Simulation summary

SrCaBeP2 (Cmc2_1); PET-MAD-S 1.6 (machine-learned potential) (remark: without LO-TO splitting); highest phonon wavenumber at q = 0 (without LO–TO splitting) 449 1/cm
InGa6N4Sb3 (Cm); DFT (PBEsol); calculated energy band gap 0.0 eV
SnPtO4 (Cmmm); MACE-MPA-0 (machine-learned potential) (remark: without LO-TO splitting); highest phonon wavenumber at q = 0 (without LO–TO splitting) 695 1/cm
K3RbPd2O4 (Cm); r2SCAN+D3(BJ) (remark: doubtful); electron effective mass 2.98 mₑ
CdSnSe2 (P4/mmm); r2SCAN meta-GGA; mass per unit volume 6.458 g/cm3; mean distance to the closest neighbouring atom 2.918 Å; avg. distance from Cd to its 6 NNs 2.924 Å; avg. distance from Sn to its 6 NNs 2.924 Å
CdMg2ZnSeTe3 (Amm2); PET-MAD-S 1.6 (machine-learned potential); B_0 40 GPa
AlSn3C3N (Pm); mBJ; calculated energy band gap 1.7 eV
Hf5Co (P4/mmm); BEEF-vdW; elastic constant C33 156.3 GPa; elastic constant C44 60.74 GPa; ν_H 0.308; polycrystalline longitudinal elastic wave velocity v_l 3.803 km/s; aggregate shear-wave velocity V_S 2.003 km/s; Debye characteristic temperature from elastic data 245.2 K
KScTe2 (P6_3/mmc); BEEF-vdW; B_0 30 GPa
Ta4AsP7 (P1); HSE06 hybrid DFT; energy relative to the composition-weighted average of TaP2 and TaAs2 in their C2/m forms 6.979 meV/atom
CdInGa4 (I-4m2); r2SCAN meta-GGA; V/N 21 Å³/atom
Ta2CoRu5 (I4/mmm); SevenNet-0 (machine-learned potential); G_H 38.96 GPa; modulus of elasticity (Hill average) 111.4 GPa; highest zone-center phonon frequency of the computed cell 234.6 1/cm; energy relative to the composition-weighted average of TaCo3 and TaRu3 in their Pm-3m forms 32.95 meV/atom; ν_H 0.430; polycrystalline longitudinal elastic wave velocity v_l 4.896 km/s
LiHfSe2 (P-3m1); rSCAN; DOS within ~0.4 eV of E_F 0.362 states/eV per atom
Zn4Se2STe (I-42m); Stillinger-Weber (force field); elastic constant C44 41.06 GPa; highest zone-center phonon frequency of the computed cell 419.3 1/cm; energy relative to the composition-weighted average of Zn4Se3Te and Zn4S3Te in their I-42m forms -0.915 meV/atom; ν_H 0.308; polycrystalline longitudinal elastic wave velocity v_l 4.860 km/s; aggregate shear-wave velocity V_S 2.560 km/s
TiTaSi2 (P2/m); DFT-LDA; DOS within ~0.2 eV of E_F 0.726 states/eV per atom; mean magnitude of the group velocity on the Fermi surface 4.430 10⁵ m/s
Ta2NbRu (Fm-3m); DFT (PBEsol); DOS within ~0.2 eV of E_F 0.607 states/eV per atom; mean magnitude of the group velocity on the Fermi surface 4.903 10⁵ m/s; G_H 100.4 GPa; modulus of elasticity (Hill average) 264.3 GPa; elastic constant C11 410.5 GPa; elastic constant C12 154.3 GPa
HfZrCu2 (P4mm), using the HfZrAg2 cell parameters; r2SCAN meta-GGA; phonon-limited basal-plane resistivity at 300 K 28.92 μΩ-cm; phonon-limited resistivity along the c axis at 300 K 52.67 μΩ-cm; electron-phonon coupling constant λ 0.491; electron mean free path at 300 K 4.127 nm
BiSeBr (bismuth selenide bromide) (R3m); rev-vdW-DF2; mass per unit volume 6.340 g/cm3; mean distance to the closest neighbouring atom 2.933 Å; cell parameter a 4.140 Å; unit-cell edge length c 19.47 Å; ⟨d⟩ from the Bi site to its 6 NNs 2.970 Å; vs observed: BiSeBr (Pnma): density = 6.94 g/cm³ (298 K, X-ray)
Cs2AgBiBr6 (Fm-3m); r2SCAN meta-GGA; V/N 36 Å³/atom
CdTi2Mo (P4/mmm); DFT (PBEsol) (remark: without LO-TO splitting); highest phonon wavenumber at q = 0 (without LO–TO splitting) 274 1/cm
Y4Sc (I4/m); WC; DOS within ~0.2 eV of E_F 1.739 states/eV per atom
PtCu (P4mm); vdW-DF; V/N 15 Å³/atom
In2Al5P3As4 (R3m); HSE06 hybrid DFT; electron effective mass 0.33 mₑ
V2MoCr (Fm-3m); HSE06 hybrid DFT; calculated energy band gap 0.0 eV